DFT results

hexagonal tungsten trisulfide (WS<sub>3</sub>) (P6/mmm) | PET-MAD-S 1.6 (machine-learned potential) (remark: doubtful: it includes the strain energy of another functional's geometry) | structural energy difference relative to the P4/nmm form -11.46 meV atom⁻¹